Computed values

When K2TcBr6 [Fm-3m] is calculated with r2SCAN+rVV10 shifted to the HSE06 gap, the long-wavelength index of refraction is 2.08, the electronic dielectric constant is 4.32, the refractive index at 589 nm is 2.25, the optical absorption edge at 1 μm⁻¹ (direct transitions only) is 2.84 eV, the calculated excess of the optical onset over the energy gap is 0.35 eV and the optical absorption edge at 10 μm⁻¹ (direct transitions only) is 2.96 eV.

When Tl2VBr2Cl4 [Immm] is calculated with r2SCAN+U+rVV10 shifted to the HSE06 gap, the long-wavelength index of refraction is 2.26, the electronic dielectric constant is 5.13, the refractive index at 589 nm is 2.64, the optical anisotropy Δn in the long-wavelength limit is 0.063, the birefringence at 589 nm is 0.243 and the optical absorption edge at 1 μm⁻¹ (direct transitions only) is 2.07 eV.

We ran r2SCAN+rVV10 shifted to the HSE06 gap on RbKSrH4 [I4mm] and found that its long-wavelength index of refraction is 1.63, its electronic dielectric constant is 2.65, its refractive index at 589 nm is 1.68, its optical anisotropy Δn in the long-wavelength limit is 0.011, its birefringence at 589 nm is 0.016 and its Abbe value is 17.

We ran r2SCAN shifted to the HSE06 gap on Rb2ZrTe3O12 [R-3m] and found that its long-wavelength index of refraction is 1.82, its electronic dielectric constant is 3.33, its refractive index at 589 nm is 1.86, its optical anisotropy Δn in the long-wavelength limit is 0.044, its birefringence at 589 nm is 0.050 and its Abbe value is 32.

We ran r2SCAN shifted to the HSE06 gap on potassium Kurrol's salt (KPO3) and found that its long-wavelength index of refraction is 1.50, its electronic dielectric constant is 2.25, its refractive index at 589 nm is 1.51, its optical anisotropy Δn in the long-wavelength limit is 0.030, its birefringence at 589 nm is 0.031 and its Abbe value is 82. In the lab, KPO3 (amorphous) shows a refractive index of 1.474 (at 546.1 nm).

When SrSn5Se6 [C2/m] is calculated with r2SCAN shifted to the HSE06 gap + spin-orbit coupling, the long-wavelength index of refraction is 4.79, the electronic dielectric constant is 22.9, the refractive index at 589 nm is 4.71, the optical anisotropy Δn in the long-wavelength limit is 0.337, the birefringence at 589 nm is 0.540 and the optical absorption edge at 1 μm⁻¹ (direct transitions only) is 0.65 eV.

When BaSrFe4O8 [Imm2] is calculated with r2SCAN+U shifted to the HSE06 gap, the long-wavelength index of refraction is 1.94, the electronic dielectric constant is 3.78, the refractive index at 589 nm is 2.00, the optical anisotropy Δn in the long-wavelength limit is 0.019, the birefringence at 589 nm is 0.019 and the Abbe value is 22.

When Cs2Ga2TeS3 [Cm] is calculated with r2SCAN+rVV10 shifted to the HSE06 gap, the long-wavelength index of refraction is 2.09, the electronic dielectric constant is 4.35, the refractive index at 589 nm is 2.17, the optical anisotropy Δn in the long-wavelength limit is 0.158, the birefringence at 589 nm is 0.185 and the Abbe value is 17.